Calculated properties

## AlB2-type HfB2 (P6/mmm), (10-10) surface, ending in half a plane of Hf over B
r2SCAN meta-GGA results
γ_surf: 3.95 J/m2

## CdGa4As4S (R3m), (01-120) surface, ending in CdGa4As4 over S, from the bulk band edges
r2SCAN meta-GGA results
EA: 4.28 eV